Formula  Symmetry  Functional  Theoretical band-gap energy [eV]
LiAgIn2Se4  I-4  PBE0@PBE  2.38